Simulation summary

Task: estimate the transition-state theory on rev-vdW-DF2//r²SCAN+rVV10 result for the reaction [C2H3O2]* + Ru(acac)2(CO)2 → [C2H3O2]Ru(acac)2(CO)* + CO (Ru(acac)2(CO)2 = bis(acetylacetonato)dicarbonylruthenium) at a full inhibitor layer of acetic acid (bound by AcOH → C2H3O2* + ½ H2; 7.6 per nm²) on clean Ru(0001) (1.57 nm² surface unit cell, gas-phase pressure of 10 Pa) (remark: not checked against measurements; a higher saddle may lie on the way; from a constrained structure, not a true saddle; with estimated vibrations).
Answer: Arrhenius activation energy of the reaction from the adsorbed state (250 °C) 2.71 eV, log10 of the rate constant of the reaction from the adsorbed state in s⁻¹ (250 °C) -14.7, log10 of the reverse rate constant in s⁻¹ (250 °C) 1.4 and log10 of the reaction probability per collision (250 °C) -30.3